First-principles data

Formula, Symmetry, Case, Functional, Remark, Result
"Pt(111), with a quarter layer of O in fcc hollows (2×2)", -, "surface O atom (bonded to H and Pt; 0.9 Å above the adsorbate-free surface's top heavy atom) beside the adsorbed product of the step Ru(dmbd)(CO)3 → C9H9O3Ru* + H* (Ru(dmbd)(CO)3 dissociates at a C-H bond of one of the diene's methyls; dmbd = 2,3-dimethylbutadiene), coverage 0.94 per nm²", PBEsol ΔSCF on r²SCAN+rVV10 geometries, "its lab check passed, but had no case like this; the program warned about the relaxation's electronic state; the product may have lower forms", "core-level O 1s binding energy (from the Fermi level, calibrated to one measured line) 529.63 eV"
"H-covered Au(100) at a coverage of 11.9 H atoms/nm², starting from the clean surface", -, "removal of one surface atom as AuH(g), 1.34 nm² cell", rev-vdW-DF2//r²SCAN+rVV10, not checked against measurements; an upper bound, "removal energy (at the easiest site found, with any ligands taken from the surface) 2.51 eV"
AuAl2, Fm-3m, "Cd on Au's site, rich limits set by the pure elements or spontaneous vacancies, ignoring other compounds", optB86b-vdW on r²SCAN geometries, not checked against measurements, "solution energy (Au-rich, Cd from bulk Cd) 2.13 eV; solution energy (Al-rich, Cd from bulk Cd) 0.81 eV"
"Si0.5Ge0.5(100) slab with one Si-bound OH and one Ge-bound H per dimer, alternating between the two sides of the row", -, "C atom (in C4F6; bonded to 2 F and C) of reacted hexafluorobutadiene (inserted into a surface Ge-Si bond), coverage 0.82 per nm²", r²SCAN ΔSCF on r²SCAN+rVV10 geometries, "its lab check passed, but had no case like this; one random arrangement of the alloy; other products may be lower; less sure, as electrons probably drifted into a level that the hole pulls down", "core-level C 1s binding energy (from the vacuum level of the adsorbate-free surface, calibrated to one measured line) 293.91 eV"
the gas-phase abstraction Ru(CH2CHCH2)2(cod) + CH3 → Ru(cyclo[CH2CH2CHCHCH2CHCHCH])(CH2CHCH2)2 + CH4, -, "cod: 1,5-cyclooctadiene", r²SCAN-D4//ωB97X-D3(BJ), the same calculation in ωB97M-V missed its lab check on activation energies, "activation enthalpy at 298 K (from separated reactants, doublet path) 16.6 kJ/mol"
(100)-oriented Si slab with a 2×1 reconstruction and every dimer atom singly terminated by Cl, -, "one impact of a neutral 25 eV H atom, incident along the normal, aimed at a point 0.1 Å from the highest Si atom, on a line that passes 0.75 Å from Cl 1.9 Å above the top and 0.10 Å from Si at the top, slab at 0 K", r²SCAN molecular dynamics, "not checked against measurements; the slab is thin for this impact; one trajectory, not a mean", number of the slab's bonds left broken 0.00
an As vacancy near the interface of pseudomorphic Al0.25Ga0.75As on GaAs(001), -, "7.8 Å into the Al0.25Ga0.75As from interface 2, at a site bonded to 1 Al + 3 Ga", HSE06, one site in one model; this method missed its lab check, isotropic Ga-69 hyperfine coupling of the atom with the most spin (charge state -2) 1447.0 MHz
B on Si's site near the interface of SiO2 on the polar faces of 4H-SiC, -, "1.5 Å into the amorphous SiO2 from interface 2, the C face, (000-1), of 4H-SiC against SiO2, at a site bonded to 1 C + 3 O", HSE06, one site in one model; this method missed its lab check; includes rebonding, vertical level above valence band of 4H-SiC (charge 0 to -1) 2.46 eV; relaxation energy after the vertical transition (charge 0 to -1) 1.34 eV; mass-weighted displacement ΔQ between the charge states (0/-1) 2.5 amu^½ Å
otherwise clean Ge(001)-2×1 with one P atom at the other end of the first atom's dimer, -, "reaction Cl* + H* → HCl(g) (recombinative desorption) at neighbouring atoms of two dimers in one row (Ge-Cl and Ge-H), 2.56 nm² cell", transition-state theory on HSE06-D3(BJ)//r²SCAN+rVV10, r2SCAN+rVV10 missed its lab check on barriers; the products lie above the transition state, log10 of the rate constant of crossing the barrier in s⁻¹ (300 °C) -3.7; log10 of the rate constant of crossing the barrier in s⁻¹ (400 °C) -1.1; log10 of the rate constant of crossing the barrier in s⁻¹ (500 °C) 0.8
Mn at the Σ7 (321) symmetric tilt boundary with a [-111] tilt axis in bcc molybdenum, -, "substituting for Mo, 5.38 solute atoms per nm²", r2SCAN, the solute changed the boundary's structure; the functionals differ on the solute's moment, magnetic moment of the Mn solute 2.18 μB
"SiMe3Cl adsorbed on bare diamond(100), with symmetric dimers (2×1)", -, "coverage 0.99 per nm², intact", RPBE-D3//r²SCAN+rVV10, "the same calculation in r2SCAN+rVV10 missed its lab check; at best metastable, as a reacted form is lower in r2SCAN+rVV10", adsorption energy (negative if bound) -0.32 eV
intermediate in the aqueous cleavage of the Si-O bond of Si(CH3)2-O in the ring Si(CH3)2O(SiH2O) (a cluster model of a low-k organosilicate) by acid hydrolysis with H3O⁺, -, "3 further explicit waters, etchant at 1 mol/L, associative path; at this point: adduct", ωB97M-V/SMD//B3LYP-D4, -, Si-O Wiberg bond order (bond to the leaving group) 0.63; intrinsic atomic orbital charge on the central Si 1.66 e; intrinsic atomic orbital charge on the leaving O -0.97 e
amorphous SiO2 between TiN(001) electrodes with 1.7 more O per nm², -, added O atom (bonded to 1 Si at 1.58 Å and 1 Ti at 1.84 Å with an angle of 134°; 1.8 Å into the amorphous SiO2 from the electrode's outer plane) at interstitial O (1.8 Å into the amorphous SiO2 from the electrode's outer plane) in a stack, LAK ΔSCF on r²SCAN geometries, atoms' shifts narrowly missed their lab check; one small model of the interface; the oxide's binding energies are probably too high, "core-level O 1s binding energy (from the Fermi level, calibrated to one measured line) 530.63 eV"
oxidation of the Si–Ge bond in the SiGe cluster model SiH2(GeH3)-GeH3 by HO2⁻ in water, -, "4 further explicit waters, etchant at 1 mol/L, multistep oxidation", PBE0-D3(BJ)/SMD//B3LYP-D4, this method missed its lab check; the change with temperature is unreliable; ωB97M-V's barriers for Ge and SiGe are far above those from measured etch rates, "log10 of the Eyring rate per bond in s⁻¹ (80 °C, 1 mol/L of etchant) 5.1"
Al7 B1 N8, Cm, "Ir_B, an ordered alloy", HSE06, "spin-orbit coupling matters here, and is left out; less sure for a partly filled d or f shell; the host's gap may be too narrow", transition level above valence band (-1/-2) 3.81 eV; transition level below conduction band (-1/-2) 1.23 eV; transition level above valence band (-2/-3) 4.43 eV; transition level below conduction band (-2/-3) 0.61 eV
"hydroxylated α-cristobalite SiO2(101) (single silanols, 4.9 OH/nm²)", -, "band of the rock of CH3 bonded to C (mixed with the C-C stretch of CH2 bonded to C and Si; wag of CH2 bonded to C and Si; one mode per cell) at the reacting site after the step O-H* + Si(nPr)Cl3 → O-Si(nPr)Cl2* + HCl, 1.6 nm² cell", r²SCAN+rVV10, such values missed their lab check in r2SCAN+rVV10; the product may have lower forms, harmonic wavenumber 1077 cm-1
the transition state of the gas-phase protolysis SiF2(CH3)(N(CH3)2) + HF → SiF3N(CH3)2 + CH4, -, singlet path, ωB97X-D3(BJ), -, Si-C distance (breaking bond) 2.07 Å; Si-C Mayer bond order (breaking bond) 0.72; H-F distance (breaking bond) 1.19 Å; H-F Mayer bond order (breaking bond) 0.39; Si-F distance (forming bond) 1.93 Å; Si-F Mayer bond order (forming bond) 0.54
α-quartz GeO2, P3121, "H_i-V_Ge, charge -3", r2SCAN, such values missed their lab check; an unsure alignment, "initial-state O 1s binding-energy shift from the perfect crystal (one atom 4.8 Å from the defect's centre, the highest in value of 3 sorts there) -1.79 eV"
B1 MgO, -, "V_Mg-N_O, charge +1, spin 1, about Cs symmetry, nucleus: O with 5 Mg at 2.00 to 2.07 Å, 2.97 Å from the atom with the most spin", HSE06, -, principal ¹⁷O hyperfine value (smallest in size) -0.64 MHz; principal ¹⁷O hyperfine value (middle in size) -0.67 MHz; principal ¹⁷O hyperfine value (largest in size) -4.87 MHz; core-polarization part of the isotropic ¹⁷O hyperfine coupling 0.90 MHz
baddeleyite-type HfO2, -, "La_Hf-C_O, on the O site with 3 Hf neighbours at a mean 2.08 Å, net spin 0 μB at charge +3 and 1 μB at charge +2", r2SCAN, it has rearranged away from the named sites; such values missed their lab check, emission width at 0 K (electron capture at charge +3) 0.51 eV
"isolated (0001)-oriented La2O3 film with 4 cation layers, taken from the hexagonal P-3m1 structure", -, "indexed on a 3.9 × 3.9 × 6.1 Å cell, 2×2 cell, with 3 × (O replaced by NH) on each face per 53 Å² cell", one-shot HSE06 on r²SCAN+rVV10 orbitals and geometries, not checked against measurements; sensitive to the arrangement of H; the k-mesh can miss a band edge, "electron affinity (from the bulk band edge, mean of both faces) 0.69 eV"
β-Si3N4(0001) surface with 6.0 NH2/nm² and 6.0 NH/nm², -, "reaction N-Ti(NH2)2(NMe2)* + NH3 → N-Ti(NH2)3* + HNMe2 (co-reactant's ligand exchange; following N-H* + Ti(NMe2)4 → N-Ti(NMe2)3* + HNMe2 and then N-Ti(NMe2)3* + NH3 → N-Ti(NH2)(NMe2)2* + HNMe2 and then N-Ti(NH2)(NMe2)2* + NH3 → N-Ti(NH2)2(NMe2)* + HNMe2; the grafted Ti is bonded to one NH of the surface), 1.50 nm² cell", transition-state theory on RPBE//r²SCAN+rVV10, r2SCAN+rVV10 missed its lab check on barriers, "log10 of the rate of crossing the barrier in s⁻¹ (from the gas at 1 Torr, per free site, 100 °C) -13.8; log10 of the rate of crossing the barrier in s⁻¹ (from the gas at 1 Torr, per free site, 200 °C) -10.4; log10 of the rate of crossing the barrier in s⁻¹ (from the gas at 1 Torr, per free site, 300 °C) -8.2; log10 of the rate of crossing the barrier in s⁻¹ (from the gas at 1 Torr, per free site, 400 °C) -6.6"
2H-AlN, -, "Ge_Al-Be_Al, charge +1, spin 1/2, about C1 symmetry, nucleus: Al with 4 N at 1.87 to 1.90 Å, 1.89 Å from the atom with the most spin", DD-PBE0 on HSE06 geometries, -, quadrupole coupling eQVzz/h of ²⁷Al 5.11 MHz; net spin on the atom (in its Voronoi cell) -0.002 electrons
bare a-InGaZnO4, -, "etch step CHF3(g) → CHF2 (on 1 O) + F (on 1 Ga), with the surface's O-Ga parted (CHF3 breaking its C-F bond), 1.16 nm² cell", r²SCAN+rVV10, not checked against measurements; one patch of a glass that a learned potential made, adsorption energy before reaction (negative if bound) -0.75 eV; reaction energy (from the separated reactants to the product) -1.98 eV
"Ga(OH)2(H2O)-OSi(OH)3 + HF2⁻ reaction in water (Ga–O bond breaking, Ga silicate cluster model)", -, "3 further explicit waters, etchant at 1 mol/L, a path on which the metal first binds the new group", ωB97M-V/C-PCM//B3LYP-D4, "this method missed its lab check; includes the metal's uptake of water; the metal may hold too few waters; forms with a further bridge, which can be much lower, were left out", "Gibbs energy of the reactant complex relative to the separated reactants (25 °C) -18.3 kJ/mol; Gibbs energy of the third transition state relative to the separated reactants (H transfer, 25 °C) -26.9 kJ/mol"
As1 Nb1, I41md, "freestanding (001) thin film (t = 2.95 nm), 20 atomic layers, unlike faces with the top one Nb-terminated, with 8.3 N atoms/nm² adsorbed in an ordered layer on the top face, 300 K, current along the more conductive in-plane <100> axis", PBEsol on rescaled r²SCAN geometries, not checked against measurements, ballistic conductance per width 8.87 G₀/nm; ballistic conductance per cross-sectional area 0.235 ×10¹⁵ S/m²; ratio to the bulk's ballistic conductance per area 4.33; ratio to the bulk's conductivity (at the same constant relaxation time) 3.46; ratio to the clean film's ballistic conductance (along the same crystal direction) 0.985
amorphous Ga-Zn mixed oxide with a molar Ga-to-Zn ratio of 1:5, -, "O atom (bonded to 4 Zn; 3.79 Å from the defect) at interstitial H (charge -1; as a hydroxyl; nearest metals Zn at 2.2 Å, Zn at 2.4 Å, Zn at 2.4 Å, Zn at 2.4 Å and Zn at 2.8 Å)", r2SCAN, "such values missed their lab check; a learned potential made the glass; it may ionize in a larger cell; metals trap two of the electrons, and in HSE06 such forms are almost never as stable as charge +1; includes a lasting rearrangement of the glass", quadrupole coupling C_Q of ¹⁷O -1.65 MHz; field-gradient asymmetry η 0.42
Al3 Ti1, I4/mmm, "V_Al-C_i, vacancy on the 4d Al site, D022 structure", r2SCAN, not checked against measurements, "formation energy relative to that of C's most stable site (extreme Al-rich limit, where a native defect costs no energy) 2.45 eV; formation energy relative to that of C's most stable site (extreme Ti-rich limit, where a native defect costs no energy) 1.79 eV; formation energy relative to that of C's most stable site (chemical potentials midway between their two extremes) 2.12 eV"
an O vacancy with added 2 H near the interface of monoclinic HfO2(001) on amorphous SiO2, -, 0.7 Å into the monoclinic HfO2 from interface 1, r2SCAN, one site in one model; a metastable level in HSE06; the passivant doesn't stay bonded at the defect; a nearby site is lower; a lower state of another sort isn't counted; its depth differs with its charge; the same calculation in HSE06 missed its lab check, transition level above valence band of monoclinic HfO2 (+4/+3) 2.55 eV
monoclinic ZrO2, P21/c, "O_i-Si_Zr, charge +1, spin 1/2, about C1 symmetry, nucleus: O with 1 O at 1.32 Å, 1 Si at 1.85 Å and 1 Zr at 2.71 Å, part of the defect and with the most spin", DD-PBE0 on HSE06 geometries, -, isotropic ¹⁷O hyperfine coupling a -42.5 MHz; axial ¹⁷O hyperfine coupling b (A∥ = a + 2b) -93.9 MHz; net spin on the atom (in its Voronoi cell) 0.514 electrons
clean TiO2-terminated (001) surface of tetragonal SrTiO3, -, "etch step PF3(g) → F (on 1 Ti) + PF2 (on 1 O and 1 Ti) (PF3 breaking its P-F bond), 1.21 nm² cell", transition-state theory on HSE06-D3(BJ)//r²SCAN+rVV10, not checked against measurements, "log10 of the rate of crossing the barrier in s⁻¹ (from the gas at 1 Torr, per free site, 600 °C) 4.2"
oxygen monovacancy in the near-interface region of HfO2/SiO2 on (001) Si0.75Ge0.25 under Si-matched in-plane strain, -, "0.3 Å into the Si0.75Ge0.25 from interface 1, the upper (001) face of Si0.75Ge0.25 against SiO2, total charge 0, reaction: Si-Si + H2 → Si-H + H-Si", RPBE, one path at one site in one model; not checked against measurements, forward barrier 2.43 eV; reverse barrier 1.47 eV; reaction energy (final less initial state) 0.96 eV